First-principles data

## non-crystalline InGaZnO4, Ga atom (bonded to 4 O; 1.62 Å from the defect) at an O vacancy (charge +2; the missing O was bonded to 2 Ga and 1 Zn; nearest metals Ga at 1.6 Å, Zn at 1.9 Å, Zn at 2.5 Å, Ga at 2.8 Å and Zn at 3.1 Å)
r2SCAN results
remark: not checked against measurements; a learned potential made the glass; includes a lasting rearrangement of the glass; without the cell's charged background, about 0.2 eV higher per unit of positive charge; with the core hole its sign may differ
initial-state Ga 1s binding-energy shift (relative to its element's mean in the defect-free film): 0.23 eV
initial-state Ga 1s binding-energy shift (relative to the same atom without the defect): 0.40 eV